When a surface Cu atom (bonded to 8 Cu, and to O of the adsorbate; 0.1 Å above the adsorbate-free surface's top heavy atom; one of 4 alike) beside adsorbed atomic O on clean Cu(100) (at a coverage of 0.99/nm²) is calculated with PBEsol ΔSCF on r2SCAN+rVV10 geometries, the binding energy of the Cu 2p3/2 photoemission line (zero at the Fermi level, calibrated using one measured line) is 932.35 eV and the copper 2p3/2 core-electron binding energy shift (ΔCEBE) from the same level in the substrate is -0.47 eV. When a surface Cu atom (bonded to 2 O; 1.1 Å below the adsorbate-free surface's top heavy atom; one of 2 alike) beside reacted AlMe3 (split into CH3Al (on O), CH3 (on O) and CH3CuO (with CuO from the slab, with no bond to the surface)) on bare, unpassivated (111) Cu₂O (at a coverage of 0.81/nm²) is calculated with HSE06 ΔSCF on r2SCAN+rVV10 geometries (remark: its lab check passed, but had no case like this; another termination may be more stable; the surface is metastable, as it has a lower form; includes a rearrangement of the slab; its calibration, in a metal, may not carry over; other products may be lower; less sure for a transition metal in a compound), the EB(Cu 2p3/2) (adsorbate-free surface E_vac = 0, calibrated to one experimental line) is 937.63 eV.